An In atom (with a share of the trapped electrons; neighbours O at 2.13, 2.16, 2.23, 2.31 and 2.45 Å; nearest metal Ga at 2.72 Å; 1.86 Å from the defect) at an O vacancy (charge 0; the missing O was bonded to 2 In and 1 Ga; nearest metals Ga at 1.7 Å, In at 1.9 Å, In at 2.4 Å, In at 3.0 Å and Ga at 3.1 Å) in indium gallium oxide (amorphous, 2 In per 1 Ga) was studied in LAK ΔSCF on r²SCAN geometries (remark: not checked against measurements; a learned potential made the glass), where its In 3d core-level binding energy shift relative to the In average in the defect-free film equals -0.30 eV.